* K4Na2AsBi (space group P-6m2): GGA-PBEsol energy of formation -0.38 eV per atom
* Mg2TaO3 (space group C2/m): MACE-MPA-0 (machine-learned potential) volume 10.3 Å³ per atom
* Be2SnPbSb4 (space group I-4): GGA-PBEsol energy of formation 0.10 eV per atom
* C14H8S2 (space group P21/c): SCC-DFTB+LJ (tight binding) (remark: doubtful) hole mass (harmonic mean over directions) 5.979 m_e
* Ti$_{2}$Te$_{3}$ (space group R$\bar{3}$, no. 148), (10$\bar{1}$0) in-plane biaxial strain of -3%: r²SCAN density of states within about 0.2 eV of the Fermi level 0.650 states/eV per atom, energy relative to the unstrained cell 17.05 meV/atom, mean in-plane stress, positive in tension -3.786 GPa
* 4H-Ag (space group P63/mmc), +2% uniaxial strain along [11-20]: r²SCAN density of states within about 0.2 eV of the Fermi level 0.264 states/eV per atom, mean Fermi velocity 14.36 10⁵ m/s, energy relative to the unstrained cell 0.725 meV/atom, uniaxial stress, positive in tension 1.173 GPa
* SnBi2PbO6 (space group R3): r²SCAN hole mass (harmonic mean over directions) 2.769 m_e
* SrLaF5 (space group P4/mmm): G0W0+BSE (remark: doubtful) binding energy of the lowest direct exciton 1.571 eV, energy of the lowest bright exciton 7.046 eV, refractive index at 589 nm with excitons 1.633